amorphous Ru<sub>50</sub>Ti<sub>50</sub> with one titanium atom removed, averaged over sites by RPBE on r²SCAN geometries (remark: not checked against measurements; a learned potential made the glass; only 1 site gave a value; sites were chosen for an easy hop of the host's atom) → vacancy migration barrier via a neighboring Ti atom 0.91 eV